Ca$_4$Ir (space group Pm$\bar{3}$m), neutral Ca vacancy (2-fold site), 40-atom supercell by PBEsol -> N(E) within ~0.4 eV of E$_F$ 0.646 states/eV per atom
Ag3AsO3 (space group R3c) by PBEsol -> hole eff. mass (directional harmonic avg.) 1.164 m_0
ordered Mg$_{0.75}$Zn$_{0.25}$O (space group Cm), Li-on-Mg substitution (site 1 of 3), substitution level 1/12 by HSE06 -> calculated largest eigenvalue gap in the neighborhood of the Fermi level 3.790 eV, calculated energy separation between the highest filled and lowest empty states 0.220 eV, total spin magnetic moment of the cell 1 μB, maximum site-projected spin moment 0.267 μB
ZrVO4F (space group C2/m), Hf substituting for V, 1 in 4 by HSE06 -> calculated largest eigenvalue gap in the neighborhood of the Fermi level 2.499 eV, calculated energy separation between the highest filled and lowest empty states 2.499 eV, total spin magnetic moment of the cell 1 μB, maximum site-projected spin moment 0.459 μB